Crystal	Symmetry	Case	Theory	Remark	Result
m-ZrO2	-	native Zr interstitial, charge 0, atom: Zr with 7 O at 2.14 to 2.44 Å and 3 Zr at 2.61 to 2.86 Å, part of the defect	r2SCAN ΔSCF	such values missed their lab check, which had only other elements	ΔE_B(Zr 3d) relative to the perfect crystal -3.87 eV; Zr 3d initial-state CLS vs. defect-free bulk -2.68 eV; final-state contribution to the Zr 3d core-level shift relative to the perfect crystal -1.19 eV
HfZrO4	Pc	O vacancy defect complexed with substitutional N on the O site, polar orthorhombic phase, Hf and Zr in alternate (001) planes, charge +1, on the O site with 2 Hf at 2.04 to 2.13 Å and 1 Zr at 2.17 Å and the O site with 2 Hf at 2.13 to 2.25 Å and 2 Zr at 2.13 to 2.26 Å, atom: Zr with 5 O at 2.06 to 2.17 Å and 1 N at 2.13 Å, 2.1 Å from the defect	PBEsol ΔSCF on r2SCAN geometries	such values missed their lab check, which had only other elements	ΔE_B(Zr 3d) relative to the perfect crystal -0.24 eV